DFT results

Within vdW-DF-cx, PbGeSiN4 in Imma (remark: doubtful: it includes the strain energy of another functional's geometry) is found to have an E_form of 0.16 eV/atom. Within DFT (PBEsol), ordered CaS0.25Se0.75 in P4/mmm is found to have an E_form of -2.08 eV/atom.